Simulation summary

Task: estimate the r2SCAN+rVV10 result for MeOH adsorbed on bare Ag(111) (coverage 0.87 per nm², intact) (remark: this method missed its lab check).
Answer: electronic adsorption energy ΔE_ads, exothermic negative -0.46 eV

Q: What does PBEsol on r2SCAN+rVV10 geometries give for BaTiO₃ (perovskite, 8 f.u. cell, 4 Ca in place of Ba, 4 Zr in place of Ti) (single SQS, zero stress, space group P1, pseudocubic axes with a ≤ b ≤ c) (remark: not checked against measurements)?
A: The ⟨Z*_aa⟩ of Ba is 2.69 e, the mean Born effective charge Z*_bb of Ba is 2.71 e, the mean Born effective charge Z*_cc of Ba is 2.84 e, the ⟨Z*_aa⟩ of Ca is 2.56 e, the mean Born effective charge Z*_bb of Ca is 2.58 e and the mean Born effective charge Z*_cc of Ca is 2.51 e.

Q: What does DD-r2SCAN give for the complex formed by a vacant oxygen site and titanium replacing zirconium in monoclinic ZrO₂ [P2₁/c, #14] (most stable geometry for each charge state) (remark: not checked against measurements)?
A: The charge-state transition level (0/+) referenced to the VBM is 4.53 eV, the pressure coefficient of the (+1/0) transition level relative to the valence band maximum is 1 meV/GPa and the pressure coefficient of the energy separation from the (+1/0) level up to the CBM is 1 meV/GPa.

Task: estimate the CCSD(T)//ωB97X-D3(BJ) result for the gas-phase dissociative ionization e⁻ + Mo(allyl)2 → Mo(allyl)⁺ + allyl + 2 e⁻ (remark: not checked against measurements; a large triples correction; a ground state's spin is unsure).
Answer: thermochemical threshold E_th(0 K) 9.35 eV

Task: estimate the HSE06 + one-dimensional multiphonon theory result for the complex formed by a vacant indium site and tin replacing gallium in ZnGaInO₄ [P2/m, #10] (ordered-cation cell, In site, coordination number 6 (O), d_avg = 2.19 Å, M = 1 μB (q = -1), M = 0 μB (q = -2)) (remark: the same atoms are lower as another defect; from an extrapolated curve; near or past the s-wave limit, so it only shows fast capture; such values missed their lab check badly, and real capture can be far faster).
Answer: hole-capture cross section of the -2 charge state at 300 K, direct multiphonon process 1.8e-13 cm², hole-capture cross section of the -2 charge state at 150 K, direct multiphonon process 3.6e-13 cm², hole-capture cross section of the -2 charge state at 450 K, direct multiphonon process 1.2e-13 cm², hole capture coefficient C_p at 300 K by direct multiphonon capture, initial charge state -2 1.5e-06 cm³/s and E_a of the hole-capture cross-section σ_p(T) around 300 K (initial charge state q = -2) -0.03 eV

Task: estimate the HSE06 on r2SCAN geometries result for Zn₂SnO₄ (P₄₁₂₂) with 12.5% Ge substitution for Sn (1.5×10²¹ cm⁻³) (periodic charge-neutral doping, pristine r2SCAN lattice constants, SOC not included) (remark: not checked against measurements).
Answer: CB group velocity divided by that of the pristine host, corrected for supercell folding and taken at the level one electron per impurity atom would reach 1, Bloch spectral weight of the unfolded CB where E_F would lie if each dopant donated one electron 99 %, Ge-projected weight of the conduction band at the E_F expected for one electron per dopant 2.0 % and fraction of the conduction band on the replaced host atom prior to doping, at the filling level for one electron per dopant 3.0 %

Q: What does TASK on r2SCAN geometries give for heavily zinc-doped BAs (F-43m, 2.3×10²¹ dopant atoms/cm³ on 6.25% of the boron sites) (periodic charge-neutral doping, pristine r2SCAN lattice constants, SOC not included) (remark: not checked against measurements)?
A: The rms hole–defect scattering matrix element of the dopant multiplied by supercell volume Ω, for q = 0.93 Å⁻¹ at 0.52 eV from the valence band maximum is 140 eV Å³.

Task: estimate the r2SCAN on r2SCAN+rVV10 geometries result for a vacuum-separated HfO₂ (111) slab containing 6 cation planes and constructed from the non-centrosymmetric orthorhombic structure (space group Pca2_1) (polar axis c, with 1 × (OH⁻ added on the positive face and H⁺ added on the negative face), doped with 2 N for O and 1 O vacancy per 45 Å² cell, dopants in the outermost cation layer at the polarization's negative face) (remark: the same calculation in r2SCAN+rVV10 missed its lab check; includes a lasting rearrangement of the host; the doped film is only metastable with the dopants in the middle).
Answer: segregation energy relative to the middle of the film (negative if favorable) -0.844 eV per N

Q: What does optB88-vdW on rev-vdW-DF2 geometries give for an ordered monolayer of the phosphonic acid C11H26NO3P (R-PO(OH)2 → RPO3H* + ½ H2, R = 11-aminoundecyl) on pristine (111) facet of Pt (packing density 4.28 molecules/nm², 2 per supercell) (remark: not checked against measurements)?
A: The SAM formation energy per molecule vs the unfunctionalized surface and gas-phase precursor (negative if exothermic) is -2.22 eV.

Task: estimate the RPBE result for Cu diffusion along the Σ5 (001) twist grain boundary in fcc Al (remark: the same calculation in r2SCAN missed its lab check).
Answer: E_seg relative to the most stable bulk Al site (negative = bound) -0.22 eV

Q: What does PBEsol ΔSCF on r2SCAN geometries give for the complex formed by a substitutional tellurium impurity and a substitutional tellurium impurity in c-Si (charge +2, atom: Te with 3 Si at 2.58 Å, part of the defect) (remark: such values missed their lab check, which had only other elements; one k-point can split like atoms by about 0.3 eV)?
A: The Te 3d BE shift referenced to the tellurium-on-silicon defect with charge +2 is -0.70 eV.

Task: estimate the HSE06 hybrid DFT result for the complex formed by fluorine replacing oxygen and aluminum replacing silicon in hafnon (HfSiO₄) (charge +1, spin 1/2, about C1 symmetry, nucleus: Hf with 8 O at 2.05 to 2.29 Å, 2.2 Å from the atom with the most spin) (remark: the isotropic part lacks core polarization).
Answer: ¹⁷⁷Hf principal hyperfine coupling constant (smallest in magnitude) -13.0 MHz, principal component of A(¹⁷⁷Hf) with the second-largest magnitude -13.4 MHz and largest-magnitude principal value of the ¹⁷⁷Hf hyperfine tensor -15.5 MHz

Task: estimate the r2SCAN+rVV10 result for the etch step (*Si)3CH + HCl(g) → (*Si)3CCl + H2(g) (HCl replacing H) on hydrogen-terminated 4H-SiC(0001̄) with one C-H bond per top-layer C atom (cell area 0.98 nm²) (remark: on the hexagonally stacked one of this polytype's two terraces).
Answer: d(C–Cl) of the new bond in the product 1.84 Å

Q: What does DFT (PBEsol) give for migration of the Ga_Ni–Va_Ni pair in Ni [Fm3̄m, #225] (path: the lowest for long-range travel) (remark: the same calculation in RPBE missed its lab check)?
A: The activation volume for migration (positive when the barrier increases with pressure) is 1.6 Å³, the strain derivative of the migration barrier for biaxial strain in the (111) plane (tensile positive) is -33 meV/%, the (∂E_m/∂ε)_min over orientations, uniaxial stress along [100], tension positive is -87 meV/% and the max. dE_m/dε over orientations (uniaxial stress ∥ [100], tensile ε > 0) is 41 meV/%.

Q: What does r2SCAN meta-GGA give for InSb (F-43m) with S on 6.25% of the Sb sites (9.0×10²⁰ cm⁻³) (periodic array of neutral dopants, at the undoped r2SCAN+rVV10 lattice, no spin-orbit coupling) (remark: not checked against measurements)?
A: The rigid-band Fermi level above the CBM of the pristine host at the same electron density is 1.082 eV and the DOS(E_F) of the pristine host under equivalent rigid-band electron doping is 4.1e+21 per eV per cm³.

Task: estimate the r2SCAN+rVV10//rev-vdW-DF2 result for SiH2Cl adsorbed on Co/Si-terminated CoSi(100) precovered with 3.2 Me-amd per nm² (1.56 nm² cell, Me-amd: N,N'-dimethylacetamidinate) (remark: the same calculation in rev-vdW-DF2 missed its lab check on clean surfaces; the layer has a lower arrangement that the search missed; the slab's lower magnetic state isn't used; the clean surface's cell may differ in width).
Answer: shift in adsorption energy vs. the clean surface (positive if weaker) 0.83 eV